Simulation summary

compound	symmetry	theory	result
Ti₂PdC	R3m	DFT (r2SCAN)	worst-axis resistivity scaling figure of merit ρ_0 × λ 17.0 ×10⁻¹⁶ Ω m²; current spin polarization 1 %
Nb₅Si₃B	P6₃/mcm	DFT (r2SCAN)	σ_abs/V for a small spherical nanoparticle in water at λ = 400–700 nm 13 μm²/μm³; σ_abs/V for a small spherical nanoparticle in water at λ = 700–1350 nm 4.8 μm²/μm³
V₅W₂Mo₄	C2/m	DFT (r2SCAN)	elastic constant C44 65.2 GPa; elastic constant C55 69.8 GPa; elastic constant C66 61.6 GPa; elastic constant C15 -24.7 GPa; elastic constant C25 -1.2 GPa; elastic constant C35 24.4 GPa
bismuth oxyselenide (Bi₂O₂Se)	C2/c	r2SCAN+rVV10	theoretical density 8.93 g/cm3
NaMg₄Pd₅	P4/mmm	DFT (r2SCAN)	V_zz(Na) -1.19 ×10²¹ V/m²; quadrupole asymmetry parameter for sodium 0.00; modulus of the sodium nuclear quadrupole coupling e²Qq/h 3.00 MHz; highest zero-field quadrupole resonance frequency of the Na nuclei 1.50 MHz
Ba3Zn8Al3	Immm	DFT (r2SCAN)	imaginary part of the interband dielectric function at 0.5 eV 73; imaginary part of the interband dielectric function at 0.75 eV 47; imaginary part of the interband dielectric function at 1 eV 32; imaginary part of the interband dielectric function at 1.25 eV 30; imaginary part of the interband dielectric function at 1.5 eV 30; imaginary part of the interband dielectric function at 2 eV 25
Bi₆GaNb₃O₁₈	P1	r2SCAN shifted to the HSE06 gap	optical absorption edge at 1 μm⁻¹ (direct transitions only) 4.33 eV; calculated onset–gap separation (E_onset − E_gap) 0.71 eV; optical absorption edge at 10 μm⁻¹ (direct transitions only) 4.79 eV; linear absorption coefficient (direct transitions, 589 nm) 0.00 per μm; maximum theoretical PV efficiency for a 0.5-micrometer-thick absorber (direct absorption only) 0.0 %
RbLiSO₃·2H₂O	Cm	DFT (r2SCAN)	V_zz(Rb) 3.15 ×10²¹ V/m²; quadrupole asymmetry parameter for rubidium 0.04; modulus of the rubidium nuclear quadrupole coupling e²Qq/h 10.2 MHz; highest zero-field quadrupole resonance frequency of the Rb nuclei 5.08 MHz; V_zz(Li) 0.056 ×10²¹ V/m²; quadrupole asymmetry parameter for lithium 0.35
ZrCo2Ge2	I4/mmm	DFT (r2SCAN)	worst-axis resistivity scaling figure of merit ρ_0 × λ 20.6 ×10⁻¹⁶ Ω m²
AgCu₃Ni₄O₁₂	Im-3	r2SCAN+U	average volume of silver atoms by Bader partitioning 13.6 Å³; average volume of copper atoms by Bader partitioning 8.4 Å³; average volume of nickel atoms by Bader partitioning 7.2 Å³; average volume of oxygen atoms by Bader partitioning 9.8 Å³
potassium trifluoroargentate(II) (KAgF₃)	Pnma	DFT (r2SCAN)	shortest Ag–F distance 2.08 Å; shortest K–F distance 2.68 Å
CaAu₂Al₅	Immm	DFT (r2SCAN)	free-carrier plasma frequency 5.13 eV; square root of the mean-square Fermi velocity 7.99 ×10⁵ m/s; product of electrical resistivity ρ and carrier mean free path λ 16.3 ×10⁻¹⁶ Ω m²; minimum plasma frequency 4.61 eV; maximum plasma frequency 6.03 eV; product of resistivity and electron mean free path along the most favourable axis 11.9 ×10⁻¹⁶ Ω m²
Sc₆SiS₄	Cmcm	DFT (r2SCAN)	hyperbolic window width 0.00 eV; avg. Im ε_inter for λ from 800 to 2500 nm 32
Mg₅Pd₂	Ibam	DFT (r2SCAN)	hyperbolic window width 0.00 eV; avg. Im ε_inter for λ from 800 to 2500 nm 42
Y₂ZnBi₄	P-4m2	r2SCAN+rVV10	perceptual lightness L* 76; colour parameter a* 1; b* -3; C*_ab 4
La3RuI3	P21/m	r2SCAN+rVV10	E_form -1.27 eV atom⁻¹
Y₃AsP₂	I4/mmm	DFT (r2SCAN)	mean Bader charge on yttrium atoms 1.85 e; mean Bader charge on arsenic atoms -1.80 e; mean Bader charge on phosphorus atoms -1.88 e
Tl3PaPu2S6	C2/m	r2SCAN+rVV10	average volume of thallium atoms by Bader partitioning 30.4 Å³; average volume of protactinium atoms by Bader partitioning 20.3 Å³; average volume of plutonium atoms by Bader partitioning 21.3 Å³; average volume of sulfur atoms by Bader partitioning 28.2 Å³
RbAg5Se3	P4/nbm	DFT (r2SCAN)	percentage of solar radiation absorbed by an opaque slab 72 %; luminous transmittance of a 10 nm thick film 57 %; hyperbolic window width 0.00 eV; avg. Im ε_inter for λ from 800 to 2500 nm 2.6
YbPuRu2	R-3m	DFT (r2SCAN)	Yb local moment -0.38 Bohr magnetons; Pu local moment 3.95 Bohr magnetons; Ru local moment -0.56 Bohr magnetons
Mg₅AgIn₈	I-4	DFT (r2SCAN)	imaginary part of the interband dielectric function at 3 eV 7.1; imaginary part of the interband dielectric function at 5 eV 1.4
Ag₂NiTeO₆	P-1	r2SCAN+U	bulk modulus 107 GPa
Ca₄SbAsO	I4mm	DFT (r2SCAN)	modulus of elasticity in shear 39.0 GPa; E-modulus 94.4 GPa; Poisson's ratio σ 0.21; theoretical density 3.64 g/cm3; hydrostatic bulk modulus 53.5 GPa; A_U 0.10
BaRh₆Si₄	P-6m2	DFT (r2SCAN)	mean Bader charge on barium atoms 1.17 e; mean Bader charge on rhodium atoms -0.59 e; mean Bader charge on silicon atoms 0.60 e